DFT results

crystal  space group  case  functional  remark  result
Si2CGe  Pmn21, #31  -  PBE+D3(BJ)  -  mean density of states in a window of roughly ±0.2 eV centred on E_F 0.127 states/eV per atom
PdPtGeSi  Pm, #6  -  DFT (PBE)  -  mean density of states in a window of roughly ±0.2 eV centred on E_F 0.263 states/eV per atom
CoCu  P-6m2, #187  (10-10) plane strained biaxially by +0.75%  LDA (VWN)  -  mean density of states in a window of roughly ±0.2 eV centred on E_F 1.139 states/eV per atom; average electron speed at the Fermi level 2.890 10⁵ m/s; spin polarization ratio near the Fermi energy -67.34 %; largest atomic spin magnetic moment 1.527 Bohr magnetons
AgCu2Al6  P2/m, #10  -  DFT (PBEsol)  -  mean density of states in a window of roughly ±0.2 eV centred on E_F 0.276 states/eV per atom
Pt3Ni3GeSi2  I-4m2, #119  (001) plane strained biaxially by -0.75%  DFT (r2SCAN)  -  mean density of states in a window of roughly ±0.2 eV centred on E_F 0.296 states/eV per atom
Ni3Sn2Sb2  C2/m, #12  uniaxial strain ∥ [001]: -0.5%  DFT (PBE)  -  mean density of states in a window of roughly ±0.2 eV centred on E_F 0.438 states/eV per atom; total energy per atom referenced to zero strain 0.142 meV atom⁻¹; tension-positive uniaxial stress -0.537 GPa
CdGePBi  R3m, #160  -  DFT (PBE)  doubtful  mean density of states in a window of roughly ±0.2 eV centred on E_F 0.295 states/eV per atom
TiMo2  Fmmm  +1.5% biaxial strain in the (010) plane, other dimensions held  DFT (PBE)  -  mean density of states in a window of roughly ±0.2 eV centred on E_F 1.101 states/eV per atom; average electron speed at the Fermi level 4.340 10⁵ m/s; total energy per atom referenced to zero strain 10.20 meV atom⁻¹; mean biaxial stress (tension positive) 6.438 GPa